Computed values

| formula | space group | method | modulus of rigidity [GPa] | Young's modulus of elasticity [GPa] |
|---|---|---|---|---|
| Ba4Bi2S | Pbam | r2SCAN+rVV10 | 13 | 35 |
| Ba3Pd2S | Pmmn | r2SCAN meta-GGA | 18 | 47 |
| CuMg5O6 | C2/m | r2SCAN+U | 113 | 276 |
| ordered Hf0.75Ti0.25 | P-6m2 | r2SCAN meta-GGA | 67 | 165 |
| Sc2S3 | C2/m | r2SCAN meta-GGA | 37 | 93 |
| Li2CuSi | F-43m | r2SCAN meta-GGA | 56 | 134 |
| Rb2KTe3 | Pbam | r2SCAN+rVV10 | 10 | 26 |
| CdAl2S4 | Cmcm | r2SCAN meta-GGA | 14 | 37 |